Simulation summary

dielectric-dependent PBE0 run on amorphous Si0.6B0.4O0.72N0.72 on GaN (remark: a learned potential made the glass) finished: calculated insulator band gap = 6.739 eV
dielectric-dependent PBE0 run on GaN with an a-Ga0.9Ti0.1O1.55 overlayer (remark: a learned potential made the glass) finished: calculated insulator band gap = 4.838 eV